## InGaN$_{2}$ (P$\bar{4}$m2), neutral In vacancy, 32 atoms/cell
optB86b-vdW results
total spin magnetic moment of the cell: 3 Bohr magnetons
highest spin moment of any atom: 0.424 Bohr magnetons

## ScGaO$_{3}$ (R3c)
GGA-PBEsol results
calculated electronic band gap: 3.87 eV

## InGaSb$_{2}$(11$\bar{2}$0) surface (P3m1), 8.9 Å thick film
RPBE results
remark: doubtful: it includes the strain energy of another functional's geometry
specific surface energy: 0.20 J/m^2

## AuSn$_{4}$, (001) surface slab, ≈10 Å thick, Sn → Bi substitution at the outermost Sn sites
GGA-PBEsol results
E$_{vac}$ − E$_{F}$: 3.90 eV